Calculated properties

| crystal | symmetry | case | functional | remark | result |
|---|---|---|---|---|---|
| Ca<sub>2</sub>LaGa<sub>6</sub>(10-10) surface | P6/mmm | 12.7 Å thick film | r2SCAN meta-GGA | - | E<sub>surf</sub> 1.3 J/m^2 |
| Mn<sub>2</sub>Co<sub>4</sub>Ga<sub>2</sub>C(101) surface | I4/mmm | 4.2 Å thick film | PET-OMat-S (machine-learned potential) | - | E<sub>surf</sub> 1.8 J/m^2 |
| La<sub>4</sub>Cd<sub>2</sub>Zn<sub>2</sub>Sb<sub>3</sub>PO<sub>4</sub> | Fmm2 | - | MACE-MPA-0 (machine-learned potential) | - | B<sub>0</sub> 69 GPa |
| RuCu3Al8 | Pm-3m | neutral Ru-on-Al antisite, 24-atom cell, from the pure elements | BEEF-vdW | doubtful: it includes the strain energy of another functional's geometry | E<sub>form</sub> 0.9 eV |
| GaAl4N2P3 | I-4m2 | - | HSE06 hybrid DFT | - | theoretical band gap 0.6 eV |
| Ni<sub>6</sub>AuAg<sub>3</sub>In<sub>2</sub> | P3m1 | neutral interstitial gold (Au<sub>i</sub>), relative to the pure elements, supercell of 36 atoms | AM05 | doubtful: it includes the strain energy of another functional's geometry | E<sub>form</sub> -0.7 eV |
| LiZn3Sc8Ni4 | I4/mmm | - | r2SCAN meta-GGA | - | D<sub>calc</sub> 4.803 g cm⁻³; mean nearest-neighbour (NN) spacing 2.781 Å; unit cell dimension a 6.441 Å; unit cell dimension c 13.29 Å; average bond length from Li to its 12 closest atoms 3.011 Å; average bond length from Zn to its 12 closest atoms 3.004 Å |
| L12 TiPt3 | Pm-3m | Cr substituting for Ti, 1 in 8 | DFT-LDA | doubtful | electronic density of states near the Fermi level (within about 0.4 eV) 0.596 states/eV per atom |